- AsPO₄ (#62): r²SCAN+rVV10 avg. on-site spring constant k of As 358 N/m, avg. on-site spring constant k of P 978 N/m, avg. on-site spring constant k of O 355 N/m